{"formula": "orthorhombic ordered Ge0.5Si0.5O2", "sg": "#44", "case": "at a pressure of 5 GPa", "xc": "rigid-ion Morse (force field)", "cell volume per atom [Å³/atom]": 17.5}
{"formula": "wurtzite aluminum antimonide", "case": "(0001) in-plane biaxial strain of +1%", "xc": "SCAN", "calculated minimum vertical band gap [eV]": 1.038, "lab value": "unstrained AlSb (F-43m): smallest direct gap = 2.15 eV"}
{"formula": "PbHgSSe", "sg": "R3m", "case": "at 1 GPa", "xc": "rev-vdW-DF2", "cell volume per atom [Å³/atom]": 31.3}
{"formula": "tetragonal Pb3HgSnS5", "sg": "#107", "case": "at a pressure of 4 GPa", "xc": "vdW-DF-cx", "cell volume per atom [Å³/atom]": 23.6}